Simulation summary

| crystal | case | method | remark | result |
|---|---|---|---|---|
| scission of SiH3* into SiH2* and H* on Si-terminated MnP-type RhSi(011) (cell axes ordered b < a < c) | - | rev-vdW-DF2 | not checked against measurements | reaction energy E_rxn, non-interacting separate adsorbates -0.09 eV |
| gaseous ScCl | name: scandium monochloride | r2SCAN-D4//ωB97X-D3(BJ) | not checked against measurements; a ground state's spin is unsure; not a one-electron transition, so may not be a spectrum's first strong band | vertical ionization potential 6.49 eV |